{"compound": "Lu3Si4(100) surface", "space_group": "Immm", "method": "r2SCAN", "E_surf [J/m^2]": 1.17}
{"compound": "tetragonal pentavanadium trisilicide(211) surface", "method": "PBEsol", "E_surf [J/m^2]": 2.78}
{"compound": "HgIn4P4S", "space_group": "R3m", "system": "(10-11) surface", "method": "r2SCAN", "E_surf [J/m^2]": 0.80}
{"compound": "Nb5In", "space_group": "C2/m", "system": "(20-1) surface", "method": "r2SCAN", "E_surf [J/m^2]": 2.05}
{"compound": "Al31Bi(100) surface", "space_group": "Pm-3m", "method": "r2SCAN", "E_surf [J/m^2]": 0.84}
{"compound": "NbP2", "space_group": "C2/m", "system": "(111) surface", "method": "r2SCAN", "E_surf [J/m^2]": 1.44}
{"compound": "PtSi64(01-12) surface", "space_group": "R-3m", "method": "r2SCAN", "E_surf [J/m^2]": 1.54}
{"compound": "FeGa8O28Si7(10-1) surface", "space_group": "P1", "method": "r2SCAN", "remark": "may be polar", "E_surf [J/m^2]": 0.99}
{"compound": "Ag5InY12(010) surface", "space_group": "Immm", "method": "r2SCAN", "E_surf [J/m^2]": 1.12}
{"compound": "N5Sr2W2(40-1) surface", "space_group": "C2/m", "method": "r2SCAN", "E_surf [J/m^2]": 0.77}
{"compound": "As2Ba3Pd(201) surface", "space_group": "Pnma", "method": "r2SCAN", "remark": "may be polar", "E_surf [J/m^2]": 0.57}
{"compound": "CoCuSn2Zr2(105) surface", "space_group": "I-42d", "system": "non-spin-polarized", "method": "r2SCAN", "E_surf [J/m^2]": 2.01}
{"compound": "Sc5SiTe5", "space_group": "Cm", "system": "(100) surface", "method": "r2SCAN", "E_surf [J/m^2]": 0.43}
{"compound": "Fe3AlSi2", "space_group": "P-3m1", "system": "(10-10) surface, no spin", "method": "r2SCAN", "E_surf [J/m^2]": 2.88}
{"compound": "Ta2WSn", "space_group": "P42/mmc", "system": "(210) surface", "method": "r2SCAN", "E_surf [J/m^2]": 2.42}
{"compound": "BaLiN(100) surface", "space_group": "Pnma", "method": "r2SCAN", "E_surf [J/m^2]": 0.35}
{"compound": "K3O8ScV2(01-12) surface", "space_group": "P-3m1", "method": "r2SCAN", "E_surf [J/m^2]": 0.52}
{"compound": "A15 niobium stannide(321) surface", "space_group": "Pm-3n", "method": "r2SCAN", "E_surf [J/m^2]": 2.13}
{"compound": "Ga5Ti2(151) surface", "space_group": "Cmcm", "method": "r2SCAN", "E_surf [J/m^2]": 1.41}
{"compound": "GePd2(001) surface", "space_group": "I4/mmm", "method": "r2SCAN", "E_surf [J/m^2]": 1.23}
{"compound": "Ag16B8In7LuS32(100) surface", "space_group": "I-4", "method": "r2SCAN", "remark": "perhaps lowered by a distortion", "E_surf [J/m^2]": 0.68}
{"compound": "ScSi2Zr2(301) surface", "space_group": "P4/mbm", "method": "r2SCAN", "E_surf [J/m^2]": 1.93}
{"compound": "rock-salt SnAs", "space_group": "Fm-3m", "system": "(110) surface", "method": "r2SCAN", "E_surf [J/m^2]": 0.51}
{"compound": "RhScTe(110) surface", "space_group": "F-43m", "method": "r2SCAN+rVV10", "E_surf [J/m^2]": 1.30}
{"compound": "MoO6Rh2(100) surface", "space_group": "P42/mnm", "method": "r2SCAN+rVV10", "E_surf [J/m^2]": 1.70}
{"compound": "BiCuS(210) surface", "space_group": "Pnma", "method": "r2SCAN", "E_surf [J/m^2]": 0.26}
{"compound": "ScCo2Si2", "space_group": "I4/mmm", "system": "(103) surface, no spin", "method": "r2SCAN", "E_surf [J/m^2]": 2.06}
{"compound": "niobium gallium carbide MAX phase(0001) surface", "method": "r2SCAN", "E_surf [J/m^2]": 2.40}
{"compound": "TiW3(114) surface", "space_group": "Immm", "method": "r2SCAN", "E_surf [J/m^2]": 3.40}
{"compound": "sulvanite-type copper niobium selenide(110) surface", "method": "r2SCAN", "E_surf [J/m^2]": 0.61}
{"compound": "La3PbN", "space_group": "Pm-3m", "system": "(100) surface", "method": "r2SCAN+rVV10", "E_surf [J/m^2]": 0.95}
{"compound": "MnCo2", "space_group": "P-3m1", "system": "(01-11) surface", "method": "r2SCAN", "E_surf [J/m^2]": 2.05}